Within r²SCAN+rVV10, Rb3Np3ZrS8 (space group R-3m) is found to have an ab-plane hole mass of 0.75 m_e and a hole eff. mass (c direction) of 22 m_e.

Within r2SCAN meta-GGA, tetragonal Ga4Ta2Y (space group No. 139) is found to have a C11 of 220 GPa, a C12 of 108 GPa, a C13 of 71.0 GPa, a C33 of 271 GPa, a C44 of 66.1 GPa and a C66 of 129 GPa.